decomposition SiHF* → SiF* + H* over MnP-structured RhSi (011), Si termination, axes b < a < c by RPBE//rev-vdW-DF2 (remark: not checked against measurements) => ΔE of reaction with adsorbates at infinite separation -0.10 eV
CH$_3$C(CH$_3$)NH on Mo(111) by RPBE//rev-vdW-DF2 (remark: the same calculation in rev-vdW-DF2 missed its lab check on binding energies) => adsorption free energy in the harmonic approximation at 200 °C and 10 Pa 0.49 eV, adsorption free energy in the harmonic approximation at 300 °C and 10 Pa 0.77 eV, adsorption free energy in the harmonic approximation at 400 °C and 10 Pa 1.05 eV